Calculated properties

With detailed balance with unit sticking on optB88-vdW//rev-vdW-DF2, we obtain for Cu(hfac)(cod) adsorbed on Al/Cu-terminated θ-CuAl2(101) (cod: 1,5-cyclooctadiene, hfac: hexafluoroacetylacetonate) (remark: the same calculation in rev-vdW-DF2 missed its lab check on binding energies) a log10 of the thermal desorption rate constant k_des in s⁻¹ at 200 °C of -9.2, a log10 of the thermal desorption rate constant k_des in s⁻¹ at 300 °C of -4.2 and a log10 of the thermal desorption rate constant k_des in s⁻¹ at 400 °C of -0.8.